Calculated properties

silver zinc aluminum telluride AgZn2AlTe4 in I-42m
functional: r2SCAN+rVV10
lattice thermal conductivity in its best direction at 300 K by the Boltzmann equation in r2SCAN: 4.67 W/(m K)
rise in the lattice thermal conductivity in r2SCAN with dispersion forces at 300 K with one isotope of each element: 1.17 %